First-principles data

Crystal  Symmetry  Theory  Result
CsCoS2  C2/c, No. 15  DFT (r2SCAN)  maximum on-site magnetic moment 2.26 μB; magnetization 0.06 T; spin polarization ratio at the Fermi energy (absolute value) 1 %; energy of the lowest non-ferromagnetic order relative to the ferromagnetic state -63 meV per magnetic atom
NbMoF6  P4/mmm, No. 123  r2SCAN+U  crystal density 3.58 g/cm³; formation energy with respect to competing phases 125 meV atom⁻¹; D(EF) 0.16 per eV per atom